DFT results

- In₃Ga₃PAs₅ in Cm, Al substituting for Ga (site 2 of 3), substitution level 1/9: HSE06 calculated widest gap near the Fermi level 0.859 eV, calculated gap between filled and empty levels 0.859 eV
- NbPt₄Pd₂ (100) in C2/m, 8.7 Å thick: optPBE-vdW density of states within about 0.2 eV of the Fermi level 0.870 states/eV per atom
- Rb₂RhCo₂S₄ (110) in Fmmm, 9.8 Å thick: HSE06 calculated band gap 1.2 eV
- Cs₂TlAs (010) in P2₁/m, 5.0 Å thick: HSE06 electron affinity 0.9 eV
- CaNiSi₃ (100) in I4mm, 8.1 Å thick: HSE12s density of states within about 0.2 eV of the Fermi level 0.293 states/eV per atom
- Cu2Al3 in P-3m1, As substituting for Cu, 1 in 12: WC (remark: doubtful: it includes the strain energy of another functional's geometry) substitution energy 1.3 eV
- Mo₂CoNiSi₂ (11-20) in R3m, 3.9 Å thick: r2SCAN surface energy 2.1 J/m2
- HoOF in R-3m: r2SCAN net magnetic moment 1.3 μB/atom
- NbCo₃Al₂ in P4/mmm: PBEsol bulk modulus 206 GPa
- ordered Cr₂In₀.₅Al₀.₅C in P-6m2: BEEF-vdW (remark: doubtful: it includes the strain energy of another functional's geometry) formation energy 0.0 eV/atom
- CaLaPd₂As₂ (11-20) in P-3m1, 4.3 Å thick: r2SCAN mean distance to the nearest neighbour 2.605 Å, distance between the film's outermost nuclei 2.228 Å, shortest distance between two atoms 2.446 Å
- SmCuSi (11-20) in P6₃/mmc, 4.1 Å thick: PBEsol surface energy 1.4 J/m2
- Nb5AsTe2 in Cm, close pair: HSE06 density of states within about 0.4 eV of the Fermi level 0.549 states/eV per atom
- M'-yttrium orthotantalate in P2/c, Sb substituting for Ta, substitution level 1/4: r2SCAN substitution energy 5.7 eV
- Na2ZrCl6 in R-3, sheet, 2 layers: LDA electron affinity 4.6 eV
- BaMgBiH (11-20) in P3m1, 9.6 Å thick: MS-PBEl electron affinity 2.4 eV
- ordered In₁.₅Ga₁.₅NAs₂ in Cm, neutral As vacancy (site 3 of 3), supercell of 36 atoms: r2SCAN mean outward shift of the defect site's first shell of neighbours -0.131 Å, largest shift of a host atom 0.559 Å
- ordered Cd₀.₂₅Zn₀.₇₅O in P2₁, neutral Cd self-interstitial, supercell of 32 atoms: r2SCAN largest shift of a host atom 1.453 Å
- molybdenum monoarsenide (MoAs) in P-6m2, (11-20) surface plane, 5.0 Å thick: HSE06 calculated band gap 0.0 eV
- Nb3B4 in C2/m, Na substituting for Nb (12-fold site), 1 in 15: PBEsol+DMFT largest lasting moment of a d shell in the paramagnet 0.067 μB, largest instantaneous moment of a d shell 1.685 μB
- Sr₅MgIn₄ (110) in P4/mmm, 11.4 Å thick: r2SCAN+D4 work function 2.9 eV
- NaAg₂SbBr₆ in R3, neutral Ag vacancy (site 1 of 2), supercell of 30 atoms: r2SCAN mean outward shift of the defect site's first shell of neighbours 0.065 Å, largest shift of a host atom 0.457 Å
- Zr6PdIn in Pm-3, neutral Zr-on-In antisite, 32-atom cell: HSE06 density of states within about 0.4 eV of the Fermi level 0.904 states/eV per atom
- ZnInGaSnN₄ in Pm: GAM volume 14 Å³/atom